r²SCAN+rVV10 predicts that a rearranged configuration of a-InGaZnO4 with surface OH after HCl adsorption at 5.2 molecules/nm² (1.16 nm² slab cell) (remark: a rebuilt layer, which a real surface needn't reach; from a provisional projection; one patch of a glass that a learned potential made) has an ICOHP_avg,before of retained Ga–O back bonds for surface Ga that ends up bonded to 1 added Cl of -5.99 eV and a final-state average ICOHP of the unbroken back bonds to O of surface Ga atoms having 1 added Cl neighbours of -5.41 eV.
r²SCAN+rVV10 predicts that initially clean w-ZnO(10-10) after exchanging 1.5 O per nm² for 2 F each (1.34 nm² slab cell) (remark: from a provisional projection) has an ICOHP_avg,before of retained Zn–O back bonds for surface Zn that ends up bonded to 1 added F of -2.12 eV and a final-state average ICOHP of the unbroken back bonds to O of surface Zn atoms having 1 added F neighbours of -2.17 eV.
r²SCAN+rVV10 gives hydroxylated rutile SnO2(110), with 4.7 terminal OH and 4.7 bridging OH per nm², after adsorbing 1.6 HF per nm² (1.29 nm² slab cell) (remark: from a provisional projection; sensitive to the slab's thickness) an ICOHP_avg,before of retained Sn–O back bonds for surface Sn that ends up bonded to 1 added F of -4.54 eV and a final-state average ICOHP of the unbroken back bonds to O of surface Sn atoms having 1 added F neighbours of -4.66 eV.
r²SCAN+rVV10 gives the surface of amorphous HfO2, initially clean, on which O atoms at an areal density of 5.0 nm⁻² have each been replaced with 2 Cl (1.20 nm² slab cell) (remark: a rebuilt layer, which a real surface needn't reach; from a provisional projection; one patch of a glass that a learned potential made) an ICOHP_avg,before of retained Hf–O back bonds for surface Hf that ends up bonded to 1 added Cl of -4.09 eV and a final-state average ICOHP of the unbroken back bonds to O of surface Hf atoms having 1 added Cl neighbours of -4.58 eV.
r²SCAN+rVV10 gives the hydroxylated MgO(111) surface (13.1 bridging OH per nm²) after substitution of 1.1 OH per nm² with Cl (0.92 nm² slab cell) (remark: from a provisional projection) an ICOHP_avg,before of retained Mg–O back bonds for surface Mg that ends up bonded to 1 added Cl of -1.42 eV and a final-state average ICOHP of the unbroken back bonds to O of surface Mg atoms having 1 added Cl neighbours of -1.45 eV.
r²SCAN+rVV10 gives Mo(110) with 10.7 × 10¹⁴ F atoms/cm² adsorbed onto its 0.5 ML (2×1) phase of threefold-hollow O (1.12 nm² slab cell) (remark: a rebuilt layer, which a real surface needn't reach; from a provisional projection) a mean pre-modification ICOHP of the unbroken back bonds to O for a lifted surface Mo atom that binds 5 added F of -3.59 eV and a bond-averaged ICOHP after modification between a lifted surface Mo bound to 5 added F and the O neighbours to which it is still back-bonded of -7.40 eV.
r²SCAN+rVV10 gives initially unmodified, bare monoclinic ZrO2(-111) in which 0.8 O per square nanometre have each given way to 2 F (1.33 nm² slab cell) (remark: from a provisional projection) an ICOHP_avg,before of retained Zr–O back bonds for surface Zr that ends up bonded to 1 added F of -3.96 eV and a final-state average ICOHP of the unbroken back bonds to O of surface Zr atoms having 1 added F neighbours of -4.10 eV.
r²SCAN+rVV10 gives a rearranged form of amorphous Al2O3 with OH, after adsorbing 5.4 HCl per nm² (1.11 nm² cell) (remark: a rebuilt layer, which a real surface needn't reach; from a provisional projection; one patch of a glass that a learned potential made) a mean pre-modification ICOHP of the unbroken back bonds to O for a lifted surface Al atom that binds 3 added Cl of -5.55 eV and a bond-averaged ICOHP after modification between a lifted surface Al bound to 3 added Cl and the O neighbours to which it is still back-bonded of -5.33 eV.
r²SCAN+rVV10 gives a rearranged form of fluorinated rutile TiO2(110), with terminal F and bridging F, after replacing 0.9 O per nm² by 2 F each (1.15 nm² slab cell) (remark: from a provisional projection; sensitive to the slab's thickness) an ICOHP_avg,before of retained Ti–O back bonds for surface Ti that ends up bonded to 1 added F of -4.44 eV and a final-state average ICOHP of the unbroken back bonds to O of surface Ti atoms having 1 added F neighbours of -4.59 eV.
r²SCAN+rVV10 gives OH-covered am-SiO2 in a rearranged geometry, with 4.1 × 10¹⁴ OH/cm² replaced by Cl (1.45 nm² slab cell) (remark: a rebuilt layer, which a real surface needn't reach; from a provisional projection; one patch of a glass that a learned potential made) an ICOHP_avg,before of retained Si–O back bonds for surface Si that ends up bonded to 1 added Cl of -8.86 eV and a final-state average ICOHP of the unbroken back bonds to O of surface Si atoms having 1 added Cl neighbours of -8.76 eV.
r²SCAN+rVV10 predicts that initially bare NiO(100), after replacing 5.8 O per nm² by 2 Cl each (1.38 nm² cell) (remark: a rebuilt layer, which a real surface needn't reach; from a provisional projection) has an ICOHP_avg,before of retained Ni–O back bonds for surface Ni that ends up bonded to 1 added Cl of -1.73 eV and a final-state average ICOHP of the unbroken back bonds to O of surface Ni atoms having 1 added Cl neighbours of -1.83 eV.
r²SCAN+rVV10 predicts that a rearranged form of hydroxylated hexagonal La2O3(0001), with OH, after replacing 10.0 OH per nm² by Cl (1.20 nm² cell) (remark: a rebuilt layer, which a real surface needn't reach; from a provisional projection) has an ICOHP_avg,before of retained La–O back bonds for surface La that ends up bonded to 3 added Cl of -3.06 eV and a final-state average ICOHP of the unbroken back bonds to O of surface La atoms having 3 added Cl neighbours of -4.70 eV.
r²SCAN+rVV10 gives HCl/hydroxylated β-Ga2O3(010) (HCl coverage 1.5 nm⁻², initial terminal OH 5.8 nm⁻², initial bridging OH 5.8 nm⁻²) (1.37 nm² slab cell) (remark: from a provisional projection) an ICOHP_avg,before of retained Ga–O back bonds for surface Ga that ends up bonded to 1 added Cl of -4.82 eV and a final-state average ICOHP of the unbroken back bonds to O of surface Ga atoms having 1 added Cl neighbours of -4.77 eV.
r²SCAN+rVV10 gives an initially bare In2O3(111) slab in the bixbyite structure with 3.4 O/nm² removed and 2 Cl added in place of each (1.78 nm² slab cell) (remark: a rebuilt layer, which a real surface needn't reach; from a provisional projection) an ICOHP_avg,before of retained In–O back bonds for surface In that ends up bonded to 2 added Cl of -3.55 eV and a final-state average ICOHP of the unbroken back bonds to O of surface In atoms having 2 added Cl neighbours of -3.56 eV.
r²SCAN+rVV10 gives a rearranged configuration of a-Ta2O5 with surface OH after HF adsorption at 3.1 molecules/nm² (1.27 nm² slab cell) (remark: from a provisional projection; one patch of a glass that a learned potential made) an ICOHP_avg,before of retained Ta–O back bonds for surface Ta that ends up bonded to 1 added F of -6.33 eV and a final-state average ICOHP of the unbroken back bonds to O of surface Ta atoms having 1 added F neighbours of -5.99 eV.